Computed values

TiCl3 [C2/m] was studied in PBE, where its calculated direct gap E_g^dir equals 0.07 eV. Within HSE06, BaCaSn [Pnma] is found to have a calculated direct gap E_g^dir of 0.69 eV.